We ran RPBE//rev-vdW-DF2 on cyclo[CCCHCHCH] adsorbed on Al-terminated D0₂₃-ZrAl3(110) (remark: the same calculation in rev-vdW-DF2 missed its lab check) and found that its formation energy referenced to gas-phase CH4 and H2 is 7.11 eV.